First-principles data

crystal & symmetry & system & theory & remark & result \\
\hline
Na$_2$SrGeCl$_6$ & R3 & lattice parameters set to Ag$_2$SrGeCl$_6$ values & HSE06 & - & calculated band gap 5.11 eV \\
Cd5S4Se & Cm & +1.5% uniaxial strain along [010] & HSE06 & - & calculated smallest direct gap 1.916 eV; energy relative to the unstrained cell 0.937 meV/atom; uniaxial stress, positive in tension 0.767 GPa \\
Zr$_2$Pt$_3$Al & R$\bar{3}$m & - & GGA-PBEsol & - & resistivity times mean free path, ρλ (in the basal plane) 12.79 10⁻¹⁶ Ω m²; resistivity times mean free path, ρλ (along c) 12.58 10⁻¹⁶ Ω m²; Poisson's ratio (Hill average) 0.324; longitudinal speed of sound in a polycrystal 4.896 km/s; transverse speed of sound in a polycrystal 2.500 km/s; elastic Debye temperature 325.8 K \\
Cd$_6$TiO$_8$ & Fm$\bar{3}$m & - & GGA-PBEsol & without LO-TO splitting & highest zone-center phonon 563 cm-1 \\
CdAt$_2$ & P4$_2$/nmc & - & LDA & - & electron effective mass 0.11 m_e \\
ScCu$_4$Zn & F$\bar{4}$3m & - & r²SCAN & - & formation energy -0.24 eV/atom \\
NbHgI$_4$ & C2/m & - & LDA & doubtful: it relaxed to a cell whose proportions differ from the given one's by over 8%; without LO-TO splitting & highest zone-center phonon 222 cm-1 \\
AlCu & P6/mmm & - & HSEsol & - & lowest optical phonon at the zone centre (negative if imaginary) 66.93 cm⁻¹ \\
Sn$_7$C$_3$ & Imm2 & - & SG4 & - & density of states within about 0.2 eV of the Fermi level 0.247 states/eV per atom \\
LaTaNbIr$_2$ & F222 & - & PBEsol+DMFT & - & largest lasting moment of a d shell in the paramagnet 0.085 μB; largest instantaneous moment of a d shell 1.718 μB; mass enhancement of the quasiparticles 1.024 \\
AuSn2Bi & C2/m & - & GGA-PBEsol & - & volume 26.2 Å³/atom \\
Sc3MgGa2 & P4/mmm & - & r2SCAN+D3(BJ) & - & density of states within about 0.2 eV of the Fermi level 0.568 states/eV per atom \\